[CCSD(T)//PBE0-D3(BJ)] gas-phase reaction Cu(NH2) → Cu + NH2 (remark: not checked against measurements; the program warned about an electronic state): DH_298 (bond dissociation enthalpy) = 262.1 kJ mol⁻¹